First-principles data

* Sc2AlN3 (Immm): GGA-PBEsol volume 10.3 Å³ per atom
* Cu4SnAs4 (P-43m): GGA-PBE volume 21.4 Å³ per atom